Calculated properties

Task: estimate the GGA-PBEsol result for Ba3Nb4O12 (P4/mmm).
Answer: calculated density 6.18 g/cm3 and electronic density of states at the Fermi level N(EF) 0.18 per eV per atom